Calculated properties

silicon diselenide (SiSe2) (space group #140), holes by r²SCAN+SOC -> 300 K Seebeck coefficient when doped to 1e+18 carriers per cubic centimeter 550 μV/K, 300 K Seebeck coefficient when doped to 1e+19 carriers per cubic centimeter 353 μV/K, 300 K Seebeck coefficient when doped to 1e+20 carriers per cubic centimeter 169 μV/K, 300 K Seebeck coefficient when doped to 1e+21 carriers per cubic centimeter 58 μV/K
CsSCN (space group Pnma), holes by r²SCAN+SOC -> 300 K Seebeck coefficient when doped to 1e+18 carriers per cubic centimeter 778 μV/K, 300 K Seebeck coefficient when doped to 1e+19 carriers per cubic centimeter 579 μV/K, 300 K Seebeck coefficient when doped to 1e+20 carriers per cubic centimeter 381 μV/K, 300 K Seebeck coefficient when doped to 1e+21 carriers per cubic centimeter 181 μV/K
BaLaAuSe2S (space group #63), holes by HSE06+SOC -> 300 K Seebeck coefficient when doped to 1e+18 carriers per cubic centimeter 431 μV/K, 300 K Seebeck coefficient when doped to 1e+19 carriers per cubic centimeter 242 μV/K, 300 K Seebeck coefficient when doped to 1e+20 carriers per cubic centimeter 107 μV/K, 300 K Seebeck coefficient when doped to 1e+21 carriers per cubic centimeter 55 μV/K
SrCa2PN (space group P4/mmm), electrons by r²SCAN+SOC (remark: The undoped crystal's own electrons and holes change the coefficient by 10 μV/K or more up to 10¹⁸ per cm³ at 900 K, and the second set's often at heavier doping and lower temperature too. Those values hang on the gap, and on giving electrons and holes the same relaxation time. r2SCAN usually makes a gap too narrow. HSE06 gives these bands a gap of 1.17 eV) -> 300 K Seebeck coefficient when doped to 1e+18 carriers per cubic centimeter -370 μV/K, 300 K Seebeck coefficient when doped to 1e+19 carriers per cubic centimeter -184 μV/K, 300 K Seebeck coefficient when doped to 1e+20 carriers per cubic centimeter -59 μV/K
CaSn2O4 (space group #74), conduction-band electrons by r²SCAN+SOC -> 300 K Seebeck coefficient when doped to 1e+18 carriers per cubic centimeter -441 μV/K, 300 K Seebeck coefficient when doped to 1e+19 carriers per cubic centimeter -251 μV/K, 300 K Seebeck coefficient when doped to 1e+20 carriers per cubic centimeter -126 μV/K, 300 K Seebeck coefficient when doped to 1e+21 carriers per cubic centimeter -49 μV/K
Nb2Ru3Si2 (space group #160), conduction-band electrons by HSE06+SOC -> 300 K Seebeck coefficient when doped to 1e+18 carriers per cubic centimeter -434 μV/K, 300 K Seebeck coefficient when doped to 1e+19 carriers per cubic centimeter -242 μV/K, 300 K Seebeck coefficient when doped to 1e+20 carriers per cubic centimeter -87 μV/K, 300 K Seebeck coefficient when doped to 1e+21 carriers per cubic centimeter -22 μV/K
zinc blende ZnPo, holes by r²SCAN+SOC (remark: The undoped crystal's own electrons and holes change the coefficient by 10 μV/K or more up to 10¹⁹ per cm³ at 300 K, up to 10¹⁹ at 600 K and up to 10²⁰ at 900 K, and the second set's often at heavier doping and lower temperature too. Those values, of which some even have their sign reversed, hang on the gap, and on giving electrons and holes the same relaxation time. r2SCAN can close a real gap. HSE06 gives these bands no gap) -> 300 K Seebeck coefficient when doped to 1e+18 carriers per cubic centimeter -26 μV/K, 300 K Seebeck coefficient when doped to 1e+19 carriers per cubic centimeter 162 μV/K, 300 K Seebeck coefficient when doped to 1e+20 carriers per cubic centimeter 75 μV/K
yavapaiite-type BaSn(PO4)2, conduction-band electrons by r²SCAN+SOC -> 300 K Seebeck coefficient when doped to 1e+18 carriers per cubic centimeter -440 μV/K, 300 K Seebeck coefficient when doped to 1e+19 carriers per cubic centimeter -247 μV/K, 300 K Seebeck coefficient when doped to 1e+20 carriers per cubic centimeter -89 μV/K, 300 K Seebeck coefficient when doped to 1e+21 carriers per cubic centimeter -25 μV/K
aluminum oxide (Al2O3) (space group #12), holes by r²SCAN+SOC -> 300 K Seebeck coefficient when doped to 1e+18 carriers per cubic centimeter 736 μV/K, 300 K Seebeck coefficient when doped to 1e+19 carriers per cubic centimeter 537 μV/K, 300 K Seebeck coefficient when doped to 1e+20 carriers per cubic centimeter 339 μV/K, 300 K Seebeck coefficient when doped to 1e+21 carriers per cubic centimeter 142 μV/K
barium metavanadate (BaV2O6) (space group #12), holes by r²SCAN+SOC (remark: The holes are so heavy that they may hop rather than move in bands, which the calculation assumes) -> 300 K Seebeck coefficient when doped to 1e+18 carriers per cubic centimeter 824 μV/K, 300 K Seebeck coefficient when doped to 1e+19 carriers per cubic centimeter 626 μV/K, 300 K Seebeck coefficient when doped to 1e+20 carriers per cubic centimeter 428 μV/K, 300 K Seebeck coefficient when doped to 1e+21 carriers per cubic centimeter 230 μV/K
Ag3CrO4Cl (space group #129), holes by r²SCAN+SOC (remark: The undoped crystal's own electrons and holes change the coefficient by 10 μV/K or more up to 10¹⁸ per cm³ at 900 K, and the second set's often at heavier doping and lower temperature too. Those values hang on the gap, and on giving electrons and holes the same relaxation time. r2SCAN usually makes a gap too narrow. HSE06 gives these bands a gap of 2.25 eV) -> 300 K Seebeck coefficient when doped to 1e+18 carriers per cubic centimeter 687 μV/K, 300 K Seebeck coefficient when doped to 1e+19 carriers per cubic centimeter 489 μV/K, 300 K Seebeck coefficient when doped to 1e+20 carriers per cubic centimeter 292 μV/K, 300 K Seebeck coefficient when doped to 1e+21 carriers per cubic centimeter 97 μV/K
HgSnS (space group #11), conduction-band electrons by r²SCAN+SOC (remark: The undoped crystal's own electrons and holes change the coefficient by 10 μV/K or more up to 10²⁰ per cm³ at 300 K, up to 10²⁰ at 600 K and up to 10²⁰ at 900 K, and the second set's often at heavier doping and lower temperature too. Those values, of which some even have their sign reversed, hang on the overlap, and on giving electrons and holes the same relaxation time. r2SCAN can close a real gap. HSE06 gives these bands no gap) -> 300 K Seebeck coefficient when doped to 1e+18 carriers per cubic centimeter 49 μV/K, 300 K Seebeck coefficient when doped to 1e+19 carriers per cubic centimeter 45 μV/K, 300 K Seebeck coefficient when doped to 1e+20 carriers per cubic centimeter -17 μV/K, 300 K Seebeck coefficient when doped to 1e+21 carriers per cubic centimeter -38 μV/K